First-principles data

crystal & case & method & remark & wave number (harmonic) [1/cm] & harmonic freq. (deuterated, H → D) [1/cm] \\
\hline
SiO$_{2}$(101) (α-cristobalite, 4.9 single silanols/nm²) & band of the O-H stretch of weakly hydrogen-bonded OH bonded to Si (the lower in wavenumber of 2 such; one mode per cell) at the reacting site before the step O-H* + Hf(NEt2)4 → O-Hf(NEt2)3* + HNEt2, 1.6 nm² supercell & r²SCAN+rVV10 & such values missed their lab check in r2SCAN+rVV10 & 3697 & 2693 \\